Computed values

r2SCAN run on BaSeS [Cc] (remark: without LO-TO splitting) finished: highest zone-center phonon = 357 cm⁻¹
PET-MAD-S 1.6 (machine-learned potential) run on RuAl2 [Fddd], -1% uniaxial strain along [100] (remark: without LO-TO splitting) finished: highest zone-center phonon = 470 cm⁻¹